Computed values

Hf2CuGa in Amm2 was studied in PBEsol, where its DOS within ~0.2 eV of E_F equals 0.897 states/eV per atom, its ⟨v_F⟩ equals 3.318 10⁵ m/s, its Hill-averaged shear modulus G_H equals 65.82 GPa, its Hill-averaged Young's modulus equals 170.2 GPa, its direction-averaged ω_p equals 4.416 eV and its orientation-averaged ρλ product equals 10.14 10⁻¹⁶ Ω m². Within LDA, CoPt2Cu in P4/mmm, tetragonal is found to have a net magnetization of 0.62 μB per atom. Within LDA, TiNiAl2 in P4/mmm, tetragonal is found to have a V/N of 13.4 Å³ per atom. Within HSE06, Mg5CdO6 in P-6m2 is found to have a formation energy from the elements of -2.44 eV atom⁻¹. Within r2SCAN, K2YO6Cl in Fm-3m is found to have a ρ of 4.120 g/cm^3, a mean nearest-neighbour (NN) spacing of 1.958 Å, a unit cell dimension a of 7.837 Å and a mean distance d_avg of the 6 nearest atoms from the Cl site of 1.682 Å. Ta2WV in P4/mmm, tetragonal was studied in LAK, where its formation energy from the elements equals -0.02 eV atom⁻¹. Within MACE-MPA-0 (machine-learned potential), CaBi2ZrO6 in R-3, rhombohedral is found to have an elastic constant C44 of 42.54 GPa, an isotropic Poisson ratio (VRH) of 0.276, an isotropic aggregate V_P of 4.677 km s⁻¹, a polycrystalline shear wave velocity of 2.599 km s⁻¹ and a Debye characteristic temperature from elastic data of 342.7 K. Within mBJ, ordered Mg0.25Zn0.75Se0.25Te0.75 in R3m, rhombohedral is found to have a theoretical bandgap energy of 2.55 eV. LaFe2C2 in I4/mmm, tetragonal was studied in HSE06, where its formation energy from the elements equals 0.32 eV atom⁻¹. Ta2O5 in Pmmn was studied in r2SCAN+D3(BJ), where its one-third of the trace of the high-frequency dielectric tensor equals 4.724 and its zero-frequency electronic refractive index (directional average) equals 2.174. Measurements on Ta2O5 (phase not stated) find an electronic permittivity of 4.84 (from refractive index squared) and a refractive index of 2.24 (single crystal, at 514.5 nm). Within PBEsol, CaBeZnTe3 in P3m1, trigonal is found to have a theoretical bandgap energy of 1.41 eV. Within optB88-vdW, GaBP2 in P3m1, trigonal is found to have a theoretical bandgap energy of 0.32 eV. MgNb2Ni3 in P4/mmm, tetragonal (biaxially strained by +1.6% in the (001) plane) was studied in HSE06, where its DOS within ~0.2 eV of E_F equals 0.537 states/eV per atom, its E(ε) − E(0) equals 5.711 meV atom⁻¹ and its mean in-plane stress (negative in compression) equals 4.064 GPa. ordered Mg0.5Cd0.5GeP2 in I-4, tetragonal was studied in r2SCAN (remark: doubtful: two programs disagree under PBEsol), where its electron effective mass m* equals 0.39 m₀. ordered Sc0.5In0.25Ga0.25N in R-3m, rhombohedral was studied in PET-OMAD-S (machine-learned potential), where its Hill-averaged shear modulus G_H equals 88.26 GPa, its Hill-averaged Young's modulus equals 230.4 GPa, its elastic constant C11 equals 361.8 GPa, its elastic constant C12 equals 140.6 GPa, its elastic constant C13 equals 100.3 GPa and its elastic constant C33 equals 368.0 GPa. Within HSE06+BSE, ScGaSe2O6F2 in Pm (on the lattice of LuScSe2O6F2) is found to have an exciton binding energy (lowest direct state) of 0.937 eV, a lowest bright exciton energy of 3.545 eV and a refractive index at 589 nm including excitonic effects of 1.980.